Calculated properties

Sr + Cs system (two neutral atoms in free space), lowest-energy spin-unrestricted solution found
functional: scalar-relativistic r²SCAN
2M_S at R = 0.8 Å: 1
2M_S at R = 0.9 Å: 1
2M_S at R = 1 Å: 1
2M_S at R = 1.1 Å: 1
2M_S at R = 1.2 Å: 1
2M_S at R = 1.3 Å: 1

an isolated pair of neutral Ca and Pd atoms, lowest electronic state found, spin-unrestricted
functional: scalar-relativistic PBE0
remark: unlike r2SCAN's
2M_S at R = 0.4 Å: 2
2M_S at R = 0.45 Å: 2

an isolated pair of neutral Tc and Cs atoms, lowest electronic state found, spin-unrestricted
functional: scalar-relativistic r²SCAN
remark: spin-contaminated, so the true ground state's may differ
2M_S at R = 0.5 Å: 0.00
2M_S at R = 1.8 Å: 0.00
2M_S at R = 2 Å: 0.00
2M_S at R = 2.2 Å: 2

an isolated pair of neutral C and Mg atoms, lowest electronic state found, spin-unrestricted
functional: scalar-relativistic r²SCAN
2M_S at R = 0.7 Å: 2
2M_S at R = 0.8 Å: 0.00
2M_S at R = 0.9 Å: 0.00
2M_S at R = 1 Å: 0.00
2M_S at R = 1.1 Å: 2
2M_S at R = 1.2 Å: 2

Ar + Mo system (two neutral atoms in free space), lowest-energy spin-unrestricted solution found
functional: scalar-relativistic r²SCAN
2M_S at R = 0.6 Å: 0.00
2M_S at R = 0.7 Å: 0.00
2M_S at R = 0.8 Å: 2
2M_S at R = 0.9 Å: 2
2M_S at R = 1 Å: 2
2M_S at R = 1.1 Å: 4

Sc + Tl system (two neutral atoms in free space), lowest-energy spin-unrestricted solution found
functional: scalar-relativistic r²SCAN
2M_S at R = 0.7 Å: 4
2M_S at R = 0.8 Å: 4
2M_S at R = 0.9 Å: 4
2M_S at R = 1 Å: 2
2M_S at R = 1.1 Å: 2
2M_S at R = 1.2 Å: 4

F + Sr system (two neutral atoms in free space), lowest-energy spin-unrestricted solution found
functional: scalar-relativistic r²SCAN
2M_S at R = 1 Å: 1
2M_S at R = 1.1 Å: 1
2M_S at R = 1.2 Å: 1
2M_S at R = 1.3 Å: 1
2M_S at R = 1.4 Å: 1
2M_S at R = 1.5 Å: 1

Ar + Mn system (two neutral atoms in free space), lowest-energy spin-unrestricted solution found
functional: scalar-relativistic r²SCAN
2M_S at R = 3 Å: 5
2M_S at R = 3.25 Å: 5
2M_S at R = 3.5 Å: 5

Ne + Y system (two neutral atoms in free space), lowest-energy spin-unrestricted solution found
functional: scalar-relativistic Hartree-Fock
remark: unlike r2SCAN's
2M_S at R = 0.6 Å: 3
2M_S at R = 1 Å: 3

homonuclear pair of neutral zirconium atoms in isolation, lowest-energy spin-unrestricted solution found
functional: scalar-relativistic LDA
remark: the basis may hold a barely bound electron too tightly; unlike r2SCAN's
2M_S at R = 0.35 Å: 2

Al + Bi system (two neutral atoms in free space), lowest-energy spin-unrestricted solution found
functional: scalar-relativistic LDA
remark: unlike r2SCAN's
2M_S at R = 0.25 Å: 0.00
2M_S at R = 0.3 Å: 0.00
2M_S at R = 0.4 Å: 0.00
2M_S at R = 0.5 Å: 0.00
2M_S at R = 2.2 Å: 0.00

Ga + Xe system (two neutral atoms in free space), lowest-energy spin-unrestricted solution found
functional: scalar-relativistic CCSD(T)
remark: unlike r2SCAN's
2M_S at R = 0.7 Å: 1

Ag + Os system (two neutral atoms in free space), lowest-energy spin-unrestricted solution found
functional: scalar-relativistic ωB97M-V
remark: unlike r2SCAN's
2M_S at R = 0.45 Å: 1

V + Rh system (two neutral atoms in free space), lowest-energy spin-unrestricted solution found
functional: scalar-relativistic LDA
remark: unlike r2SCAN's
2M_S at R = 0.6 Å: 2

an isolated pair of neutral V and Rb atoms, lowest electronic state found, spin-unrestricted
functional: scalar-relativistic PBE0
remark: unlike r2SCAN's
2M_S at R = 2 Å: 4
2M_S at R = 2.2 Å: 4
2M_S at R = 2.4 Å: 4

Ti + Ag system (two neutral atoms in free space), lowest-energy spin-unrestricted solution found
functional: scalar-relativistic r²SCAN
2M_S at R = 1.2 Å: 3
2M_S at R = 1.3 Å: 3
2M_S at R = 1.4 Å: 3
2M_S at R = 1.5 Å: 3
2M_S at R = 1.6 Å: 3
2M_S at R = 1.8 Å: 3